DFT results

| Formula | Symmetry | Case | Method | Remark | Result |
|---|---|---|---|---|---|
| SrBi2O6 | P63/mcm | neutral Bi vacancy, 36-atom cell | sX-LDA | - | calculated E_gap (HOMO-LUMO) 0.031 eV; total spin moment per cell 5.01 μB; max. atomic spin moment ms 0.783 μB |
| ordered Mg0.1Cd0.1Zn0.8Te | P1 | neutral vacancy on the tellurium sublattice (VTe) (site 6 of 10), 40 atoms per supercell, pure elements as reference | PBEsol | - | defect formation enthalpy ΔHf 3.1 eV |
| YInSe3 | R3c | - | PBEsol | - | me* 0.24 m₀ |
| CaY2O4 | Fd-3m | V substituting for Y, 1 in 16 | r²SCANh | doubtful | calculated widest DOS gap near the Fermi level EF 2.506 eV |
| In6N2P3Sb | Pm | neutral antisite indium on the phosphorus sublattice (InP) (site 1 of 3), periodic cell with 24 atoms | PBEsol | - | density of states N(E) averaged over approximately EF ± 0.4 eV 0.259 states/eV per atom |
| HgSiO3 | R-3c | - | PBEsol | - | mh* (harmonic average over directions) 2.311 m₀; G_Hill 109.5 GPa; Young's modulus (Voigt–Reuss–Hill average) 284.5 GPa; c11 438.4 GPa; c12 171.6 GPa; c13 122.4 GPa |
| In3S4 | I4_1/amd | platinum-for-indium substitution (PtIn) (4-fold site), 1 of 12 replaced | r²SCAN | - | substitutional energy -0.1 eV |
| MgLaZn | P31m | nickel-for-zinc substitution (NiZn) (next to 6 La and 3 Mg), 1 of 9 replaced | MS0 | - | density of states N(E) averaged over approximately EF ± 0.4 eV 0.825 states/eV per atom |
| Ca2PdAu | - | (110) thin film, thickness ≈ 10 Å, Ba substituted for the outermost Ca | PBEsol | - | density of states N(E) averaged over approximately EF ± 0.2 eV 0.609 states/eV per atom |
| Cr3Si-type Mo3Al | - | titanium-for-aluminum substitution (TiAl), 1 of 8 replaced | PBEsol | - | density of states N(E) averaged over approximately EF ± 0.4 eV 0.462 states/eV per atom |
| Fe2Ga3 | P-3m1 | (0001) surface, 19.5 Å slab | r²SCAN | - | mean distance to the closest neighbouring atom 2.427 Å; film thickness measured between the outermost atomic centers 18.82 Å; minimum distance between any two atoms 2.379 Å |
| Cs2KInF4 | Cm | - | r²SCAN | - | atomic volume 25 Å³/atom |
| ordered NbNiGe0.5Si0.5 | Pmc2_1 | - | r²SCAN+rVV10 | - | atomic volume 14 Å³/atom |
| D019 WIr3 | P63/mmc | (10-10) surface, 19.0 Å film | BLYP | doubtful | density of states N(E) averaged over approximately EF ± 0.2 eV 0.681 states/eV per atom |
| MgLa2Y | C2/m | (100) surface, 10.5 Å film | r²SCAN | - | surface energy 0.8 J/m² |
| La3Ru2Cu4 | C2/m | (001) surface, 8.0 Å slab | optB86b-vdW | - | density of states N(E) averaged over approximately EF ± 0.2 eV 0.447 states/eV per atom |
| MoSi2-type Ti2Pd | - | platinum-for-palladium substitution (PtPd), doped with 20% platinum | PBEsol+SOC | - | density of states N(E) averaged over approximately EF ± 0.4 eV 0.776 states/eV per atom |
| AuCrTe2 | R-3m | (11-20) surface, 3.9 Å slab | r²SCAN | - | mean distance to the closest neighbouring atom 2.601 Å; film thickness measured between the outermost atomic centers 2.452 Å; minimum distance between any two atoms 2.588 Å |
| EuSnF7 | P2_1 | - | r²SCAN | - | max. atomic spin moment ms 5.940 μB |
| D019 Ti3In | - | hafnium-for-titanium substitution (HfTi), 1 of 18 replaced | HSE06 | - | density of states N(E) averaged over approximately EF ± 0.4 eV 0.666 states/eV per atom |
| Ca5Al4 | C2/m | cadmium-for-aluminum substitution (CdAl) (next to 1 Al), 1 of 16 replaced | PET-MAD-S 1.6 (machine-learned potential) | - | substitutional energy -0.2 eV |
| MgMnBi2S4Cl2 | C2/m | neutral vacancy on the sulfur sublattice (VS) (4-fold site), periodic cell with 30 atoms | LDA | not the ground state | total spin moment per cell 15 μB; max. atomic spin moment ms 4.658 μB |
| Ir2Co2NiAl5 | - | (110) thin film, t_film ≈ 8 Å, surface ∥ parent {101}_tet, Ag replacing the outermost Al | LDA | - | density of states N(E) averaged over approximately EF ± 0.2 eV 0.620 states/eV per atom; near-EF spin polarization -19.77 %; max. atomic spin moment ms 0.954 μB |
| Mg2Zn5S6Se | R3m | indium-for-zinc substitution (InZn) (site 5 of 5), 1 of 15 replaced | HSE06 | doubtful | total spin moment per cell 0.500 μB; max. atomic spin moment ms 0.172 μB |
| HfPt2 | - | (101) film, about 13 Å thick ({301} on the underlying tetragonal axes), with Pd for the outermost Pt | HSE06 | - | calculated E_gap 0.0 eV |
| Ba3CaNi | R-3m | zinc-for-nickel substitution (ZnNi), 1 of 7 replaced | r²SCAN | - | density of states N(E) averaged over approximately EF ± 0.4 eV 0.956 states/eV per atom |
| BaMgPt2Al | I-4m2 | (100) surface, 4.3 Å slab | PET-OMAD-S (machine-learned potential) | - | surface energy 0.8 J/m² |
| Ta4VCrC4 | R-3m | neutral H interstitial, 40-atom cell, from the pure elements | TM | doubtful: it includes the strain energy of another functional's geometry | defect formation enthalpy ΔHf -0.1 eV |
| ScAsTe | P4/nmm | neutral vacancy on the tellurium sublattice (VTe), periodic cell with 24 atoms | r²SCAN | doubtful | density of states N(E) averaged over approximately EF ± 0.4 eV 0.227 states/eV per atom |
| Sr2Au3Ga4Bi | P-4m2 | neutral Au vacancy (8-fold site), 30-atom cell | PBEsol | doubtful: it relaxed to a cell whose proportions differ from the given one's by over 8% | density of states N(E) averaged over approximately EF ± 0.4 eV 0.360 states/eV per atom |
| ordered GaTe0.5Se0.5 | P3m1 | neutral vacancy on the selenium sublattice (VSe) (site 3 of 3), 36 atoms per supercell, pure elements as reference | r²SCAN+D3(BJ) | - | defect formation enthalpy ΔHf 3.7 eV |
| La8Sn5P | I-4 | neutral tin self-interstitial (Sn_{i}), 28 atoms per supercell, pure elements as reference | MS1 | doubtful: it includes the strain energy of another functional's geometry | defect formation enthalpy ΔHf 0.5 eV |